Computed values

[GGA-PBEsol] Na3WO3F3 (space group No. 146): electron effective mass m* = 2.40 m_e
[r2SCAN+D4] In3BiSb4O12 (space group No. 1): electron effective mass m* = 1.21 m_e
[mTASK] ordered Zn0.8Hg0.2S (space group No. 160): electron effective mass m* = 0.28 m_e
[mBEEF] Cs2Cd2SSe2 (space group C2/m): electron effective mass m* = 0.30 m_e